Computed values

1. B2 VRu, strained +3.6% in shear between [001] and [110]: PET-OMat-S (machine-learned potential) energy relative to the unstrained cell 5.080 meV/atom, shear stress 3.347 GPa